compound  system  functional  remark  result
Si(100)-(2×1):H with one H per dimer atom  etch step (*Si)2SiBr2 + HBr(g) → (*Si)SiBr3 + *SiH (HBr breaking the Si-Si back bond; once the site has reacted with 1 HBr), simulation box with 1.18 nm² in-plane area  HSE06-D3(BJ)//r2SCAN+rVV10 with a ωB97M-V cluster correction  not checked against measurements  pre-reaction adsorption energy (negative = favorable) -0.19 eV; ΔE (separated reactants → product) -0.61 eV
SiO2 (amorphous, free surface OH: 1.4 nm⁻²)  etch step (*O)2SiF2 + H2O(g) → (*O)SiF2(OH) + *OH (H2O breaking the Si-O back bond; once the site has reacted with 1 HF), at the Si atom initially bonded to two F (1.58, 1.58 Å) and two O (1.59, 1.60 Å), 1.60 Å bond cleaved, 1.45 nm² surface cell  rev-vdW-DF2//r2SCAN+rVV10  not checked against measurements; one patch of a glass that a learned potential made; one site of one small amorphous model; the surface is metastable, as it has a lower form  pre-reaction adsorption energy (negative = favorable) -0.35 eV; ΔE (separated reactants → product) -0.05 eV; net energy change from non-interacting reactants to product at the preferred site among those tested -0.54 eV